HSE gives a substitutional gold impurity (Au_Si) in silicon-I (charge +1, spin 1, about Cs symmetry, nucleus: Si with 4 Si at 2.34 to 2.37 Å, 3.92 Å from the atom with the most spin) (remark: the ground state is unsure) a spin-up minus spin-down electron count in the atom's Voronoi cell of 0.028 electrons, an atomic s spin population ρ_s (PAW sphere) of 0.001 electrons, a spin-up minus spin-down p occupation in the atom's PAW sphere of 0.011 electrons and a d-projected spin magnetization within the atom's PAW sphere of 0.001 electrons.